Calculations on SrIrBN in P4/nmm with vdW-DF-C09 yield a density of states N(E) averaged over approximately E_F ± 0.4 eV of 0.431 states/eV per atom.